First-principles data

At the Stillinger-Weber (force field) level, CdHg$_5$S$_6$ in Pm (-1.5% equibiaxial strain in (001)) shows a volume of 25 A^3/atom. According to GGA-PBEsol, YSi$_2$NbO$_8$ in I$\bar{4}$ has a volume of 10 A^3/atom. According to GGA-PBE, VWCN in Pmm2 has a heat of formation of -0.6 eV atom⁻¹. At the GGA-PBEsol level, Fe$_2$Co$_3$MnNi$_2$ in Pmmm (remark: doubtful) shows a lattice parameter c of 7.237 Å. At the rSCAN level, SrCaCr$_2$Bi$_4$ in P4mm (remark: not the ground state; doubtful: it includes the strain energy of another functional's geometry) shows a heat of formation of -0.4 eV atom⁻¹. At the GGA-PBEsol level, Y$_2$O$_3$ in R$\bar{3}$c (remark: doubtful: it includes the strain energy of another functional's geometry) shows a heat of formation of -3.6 eV atom⁻¹. When Y2O3 (C) is measured, the formation enthalpy is -1905.3 kJ/mol (298 K). At the PW91 level, Zr$_4$Se$_3$S in Pm$\bar{3}$m shows a volume of 20 A^3/atom. At the LDA level, PbCdS2 in R3m shows a cell length a of 4.119 Å, a lattice parameter c of 23.10 Å, a theoretical density of 5.633 g/cm^3 and an average nearest-neighbour interatomic distance of 2.570 Å. According to LDA, Ta$_3$NbO$_{10}$ in Pm (+0.8% equibiaxial strain in (001)) has a directionally averaged hole effective mass (harmonic mean) of 2.044 m0, an energy relative to the unstrained structure of 1.852 meV/atom and an average in-plane stress (tensile positive) of 2.649 GPa. At the SevenNet-0 (machine-learned potential) level, TaNbN$_2$ in P3m1 shows a B$_0$ of 209 GPa. According to MACE-MPA-0+D3(BJ) (machine-learned potential), LaSc$_2$LuO$_6$ in R3 has an elastic modulus C$_{44}$ of 71.06 GPa. At the MACE-MPA-0 (machine-learned potential) level, MgZn$_2$O$_3$ in P3m1 shows a heat of formation of -2.0 eV atom⁻¹. According to GGA-PBE, AlInO$_3$ in P6$_3$/mmc (remark: without LO-TO splitting) has a highest-frequency Γ mode without LO–TO splitting of 736 cm⁻¹. According to GGA-PBEsol, Ba$_2$YTaF$_{12}$ in C222 (-2% axial strain in the [010] direction) has a volume of 15 A^3/atom. At the TPSS level, Cs$_2$PbO$_3$ in Cmc2$_1$ (external pressure of 2 GPa) shows an electron band mass of 0.49 m0. At the r2SCAN+D3(BJ) level, In2SeS in P-6m2 (+1% biaxial strain in the (0001) plane) shows an electron band mass of 0.14 m0. According to GGA-PBEsol, La3Sc2N5 in C2/m has a heat of formation of -1.5 eV atom⁻¹. According to PBE+D3(BJ), NaAgCl$_2$ in R$\bar{3}$m has an electron band mass of 0.35 m0. According to optB88-vdW, PbBi$_2$Te$_4$ in I$\bar{4}$m2 (external pressure of 1.5 GPa) has a volume of 36 A^3/atom. At the LDA level, SrCaHf$_2$O$_6$ in I$\bar{4}$2m (-3.6% equibiaxial strain in (001)) (remark: doubtful) shows a directionally averaged hole effective mass (harmonic mean) of 0.745 m0. At the SCAN level, h-BN in P63/mmc (+1.5% biaxial strain in the (0001) plane) (remark: doubtful) shows a directionally averaged hole effective mass (harmonic mean) of 0.984 m0. According to LDA, Pb$_2$TiSnO$_6$ in I4mm has a theoretical direct band gap of 2.627 eV. According to r²SCAN, MgMn$_3$Zn$_4$O$_8$ in Cm has a net magnetization of 0.3 μB/atom. At the GGA-PBE level, ScGaN2 in R-3m (-1.5% uniaxial strain along [0001]) shows an electron band mass of 0.51 m0.